Calculated properties

We ran r²SCAN on Cs2Br2Cl3F [P3m1] and found that its effective mass of electrons is 1.31 m0. We ran MVS on BGa₃P₄ [Pmm2, no. 25] and found that its effective mass of electrons is 0.47 m0. We ran r2SCAN+rVV10+SOC on a sheet of Sb6S4Te5 [Cm] (1 layer) and found that its effective mass of electrons is 0.23 m0. We ran PBEsol on AgAlSTe [Cc] and found that its effective mass of electrons is 0.15 m0. When a two-dimensional (2D) nanosheet of Mo₂S₅TeW [Cm, no. 8] (layer number N = 1) is calculated with vdW-DF-cx, the effective mass of electrons is 0.50 m0. When BaGe7As6P6 [P-1] is calculated with PBEsol (remark: doubtful), the effective mass of electrons is 0.52 m0. We ran HSE06 on BrCsO₄ [I4₁/amd, no. 141] and found that its effective mass of electrons is 0.62 m0. When a sheet of ScSCl [Pmmn] (1 layer) is calculated with HSE06+D3, the effective mass of electrons is 1.03 m0. We ran r2SCAN+D3(BJ)-ATM+SOC on BaCa3Ge2 [Pmc21] and found that its effective mass of electrons is 0.22 m0. When HfPtS₁₂Zr₄ [C2/m, no. 12] is calculated with LDA, the effective mass of electrons is 0.70 m0. We ran PBEsol on BaBi2O6 [P-31m] and found that its effective mass of electrons is 0.44 m0. We ran HLE16 on Be₄CdS₂Te₆Zn₃ [Fmm2, no. 42] and found that its effective mass of electrons is 0.26 m0. We ran r²SCAN on indium orthoarsenate [I4₁/amd, no. 141] and found that its effective mass of electrons is 0.25 m0. We ran MS-PBEl on Ag₄Cl₆LiNa [Cmmm, no. 65] and found that its effective mass of electrons is 0.35 m0. We ran r2SCAN+SOC on CdS₂Sn [P6₃mc, no. 186] and found that its effective mass of electrons is 0.36 m0. We ran rev-vdW-DF2 on ordered GaSe₀.₁₂₅S₀.₈₇₅ [Cm, no. 8] and found that its effective mass of electrons is 0.18 m0. When germanium(II) selenide [R3̄m, no. 166] is calculated with HSE06 (remark: doubtful: the gap is so narrow that the bands may be inverted), the effective mass of electrons is 0.27 m0. We ran r2SCAN+rVV10 on a two-dimensional (2D) nanosheet of scandium oxide chloride [Pmmn, no. 59] (2 layers thick) and found that its effective mass of electrons is 1.24 m0. We ran LDA on BeGeTe₄Tl₂ [I4̄2m, no. 121] and found that its effective mass of electrons is 0.51 m0. When AsCdInS [R3m, no. 160] is calculated with EV93, the effective mass of electrons is 0.08 m0. We ran LDA on Ag2HgGeS4 [I-4] and found that its effective mass of electrons is 0.06 m0. We ran r²SCAN on AgAu3C4N4S4 [P1] and found that its effective mass of electrons is 0.51 m0. When KTe₂Tl [I4/mcm, no. 140] is calculated with HSE06, the effective mass of electrons is 0.22 m0. We ran r²SCAN on CdPb₄STe₄ [R3̄m, no. 166] and found that its effective mass of electrons is 0.19 m0.